CaSc2Se3 (P-3m1) by r²SCAN, for the best-conducting or the mean polarisation -> energy of the lowest plasmon for the best-conducting or the mean polarisation 2.05 eV
Ca₂Y₆SbSe₇ (Fm3̄m) by r²SCAN, for the best-conducting or the mean polarisation (remark: above a zero of ε1 at 2.03 eV that is too damped to count) -> energy of the lowest plasmon for the best-conducting or the mean polarisation 15.27 eV
Na₂Zn₉Al₈ (R3̄m) by r²SCAN, for the best-conducting or the mean polarisation -> energy of the lowest plasmon for the best-conducting or the mean polarisation 13.17 eV
KCa3Nb4O12 (Im-3) by r²SCAN, for the best-conducting or the mean polarisation -> energy of the lowest plasmon for the best-conducting or the mean polarisation 1.98 eV